{"formula": "a-In-Zn-O (In:Zn = 1:5) containing an F_i defect", "case": "site-averaged, Fermi level at the conduction band minimum (n-type limit), ½F2 reference", "xc": "DD-PBE0", "remark": "a learned potential made the glass; not checked against measurements", "formation energy in charge state -1 [eV]": -3.38}
{"formula": "SiMe3(NMe2) adsorbed on α-quartz SiO2(0001) with 9.7 geminal silanols per nm²", "case": "adsorbed as the whole molecule, 0.70 per square nanometre", "xc": "ωB97M-V//r2SCAN+rVV10", "remark": "the same calculation in r2SCAN+rVV10 missed its lab check", "adsorption energy, defined as E(adsorbate/surface) − E(surface) − E(free adsorbate) [eV]": -0.72}
{"formula": "the gas-phase dissociative electron attachment e⁻ + AlH2(SH) → AlH(SH) + H⁻", "xc": "ωB97M-V//ωB97X-D3(BJ)", "remark": "not checked against measurements", "Eth (thermochemical, 0 K) [eV]": 2.85}
{"formula": "fcc Cu(111) / D513 Cu2Al3(11-20) junction", "case": "stacking from bottom to top, 20:3 coincidence cell, strain ≤ 1.6%, close-packed rows rotated by 13° from one crystal to the next", "xc": "r2SCAN", "remark": "this method missed its lab check; an idealized interface", "work of adhesion between the lower Cu and the upper Cu2Al3 [J m⁻²]": 2.49}
{"formula": "bare RuAl(110)", "case": "surface Ru atom (bonded to 6 Al and 4 Ru, and to Cl of the adsorbate; 0.1 Å above the adsorbate-free surface's top heavy atom; one of 3 alike) beside reacted GaCl3 (split into ClGa (on Ru) and 2 × Cl (on Al and Ru)), coverage 1.00 per nm²", "xc": "PBEsol ΔSCF on r2SCAN+rVV10 geometries", "remark": "its lab check passed, but had no case like this; its calibration, in a metal, may not carry over; other products may be lower", "Ru 3d5/2 core-level binding energy (CLBE, Fermi-level reference, aligned to one measured peak) [eV]": 278.67}
{"formula": "orthorhombic Pca2₁ HfO2 with Zr on 25% of cation sites, the dopants ordered in consecutive neighbouring cation planes perpendicular to the polar phase's a axis", "case": "Hf24Zr8O64 supercell, zero stress", "xc": "r2SCAN+rVV10", "effective coordination number around Zr": 6.8, "mean bond distance of Zr to its bonded neighbours [Å]": 2.145, "effective coordination number around Hf": 6.8, "mean bond distance of Hf to its bonded neighbours [Å]": 2.133, "effective coordination number around O": 3.4, "mean bond distance of O to its bonded neighbours [Å]": 2.134}
{"formula": "amorphous HfO2 with 6.7 OH/nm²", "case": "reaction O-H* + Hf(NMe2)4 → O-Hf(NMe2)3* + HNMe2 (Hf(NMe2)4 = tetrakis(dimethylamido)hafnium) at a full inhibitor layer of (dimethylamino)trimethylsilane (bound by SiMe3(NMe2) + H* → SiC3H9* + C2H7N; 2.5 per nm²), less one molecule per cell,, 10 Pa gas pressure, 1.19 nm² cell", "xc": "transition-state theory on optB88-vdW//r2SCAN+rVV10", "remark": "not checked against measurements; from a constrained structure, not a true saddle; one patch of a glass that a learned potential made; with estimated vibrations", "Arrhenius parameter Ea for the rate constant from the adsorbed state at 250 °C [eV]": 0.22, "log10 k_fwd (k_fwd in s⁻¹, adsorbed reactant) at 250 °C": 7.8, "log10 of the reverse rate constant in s⁻¹ at 250 °C": 11.9, "log10 γ (γ = reaction probability per collision) at 250 °C": -0.1}
{"formula": "amorphous In-Ga oxide (In:Ga = 1:1)", "case": "Ga atom (neighbours O at 1.83, 1.94, 2.04 and 2.10 Å; nearest metal Ga at 2.71 Å; 1.73 Å from the defect) with the most spin in its sphere at an O vacancy (charge +1; the missing O was bonded to 1 In and 2 Ga; nearest metals Ga at 1.7 Å, Ga at 1.7 Å, In at 2.6 Å, In at 3.6 Å and In at 3.9 Å)", "xc": "LAK on r2SCAN geometries", "remark": "not checked against measurements; a learned potential made the glass; the isotropic part lacks core polarization; this form is never the stable one in HSE06", "isotropic hyperfine parameter for ⁶⁹Ga [MHz]": 1372, "principal ⁶⁹Ga hyperfine coupling constant of smallest magnitude [MHz]": 1309, "intermediate-magnitude ⁶⁹Ga A-tensor principal component [MHz]": 1313, "largest-magnitude principal value of the ⁶⁹Ga hyperfine tensor [MHz]": 1492}